First-principles data

r2SCAN+U gives NiPtHfO6 (P4_2nm, no. 102) (T/K = 300) a lattice thermal conductivity along the a axis of 7.0 W/mK, a κ_L,b of 7.0 W/mK and a lattice thermal conductivity along the c axis of 6.4 W/mK.

r2SCAN gives HfTiB4 (P6/mmm) a ρ_a(300 K) of 5.3 μΩ cm and a c-axis resistivity at 300 K of 7.7 μΩ cm.

r2SCAN gives Ti3Rh5 (Pbam, no. 55) an rms vibrational amplitude of titanium along a single axis at T = 0 K of 0.042 Å and an rms vibrational amplitude of rhodium along a single axis at T = 0 K of 0.035 Å.

r2SCAN + spin-orbit coupling predicts that conduction electrons in Ho2Mo2C3 (C2/m, no. 12) (remark: The undoped crystal's own electrons and holes change the coefficient by 10 μV/K or more up to 10²¹ per cm³ at 300 K, up to 10²¹ at 600 K and up to 10²¹ at 900 K, and the second set's often at heavier doping and lower temperature too. Those values hang on the overlap, and on giving electrons and holes the same relaxation time. r2SCAN can close a real gap) has a thermopower at 900 K for a doping level of 1e+18 cm⁻³ of -15 μV K⁻¹, a thermopower at 900 K for a doping level of 1e+19 cm⁻³ of -15 μV K⁻¹, a thermopower at 900 K for a doping level of 1e+20 cm⁻³ of -16 μV K⁻¹ and a thermopower at 900 K for a doping level of 1e+21 cm⁻³ of -18 μV K⁻¹.

r2SCAN + spin-orbit coupling gives MgIn2Te4 (I-4, no. 82) an intrinsic electrical conductivity in the a direction divided by the relaxation time at 900 K of 0.00076 ×10¹⁸ per Ω m s and a σ_c/τ (undoped, 900 K) of 0.00049 ×10¹⁸ per Ω m s.

HSE06 gives K3Sc(PO4)2 (P-3, no. 147) an ε_∞ of 2.64, a refraction index of 1.62, a Δn of 0.042, a reflectivity below the band gap of 0.057 and an α_e of 16.5 Å³ per formula unit.

r2SCAN predicts that Na3POS3 (Cmc2_1, no. 36) has a phonon cutoff frequency of 1059 1/cm, an ω_LO,max at Γ of 1059 1/cm, an average phonon wavenumber of 262 1/cm, a Debye temperature from the mean phonon frequency of 503 K, a widest gap in the phonon density of states of 405 1/cm and a zero-point vibrational energy of 48.7 meV/atom.

HSE06 + spin-orbit coupling gives Y3O3S (R-3) an undoped Seebeck coefficient at 900 K in the density-of-states scattering model of -744 μV K⁻¹.

r2SCAN + spin-orbit coupling predicts that chalcopyrite-type ZnSiP2 has an intrinsic a-axis thermopower at 900 K of -194 μV K⁻¹ and an undoped c-axis Seebeck coefficient at 900 K of -63 μV K⁻¹.

r2SCAN gives CsSc5S8 (C2/m, no. 12) (T/K = 600) a median free path of the heat carriers of 4.3 nm, a median group speed of heat-conducting phonon modes of 2.3 km/s and a median heat-carrier lifetime of 1.8 ps.

r2SCAN predicts that Li4PbO4 (Cmcm) has an E_f of -1.74 eV per atom.

r2SCAN predicts that NASICON LiTi2(PO4)3 has a phonon cutoff frequency of 1254 1/cm, an ω_LO,max at Γ of 1254 1/cm, an average phonon wavenumber of 492 1/cm, a Debye temperature from the mean phonon frequency of 944 K, a widest gap in the phonon density of states of 285 1/cm and a zero-point vibrational energy of 91.6 meV/atom.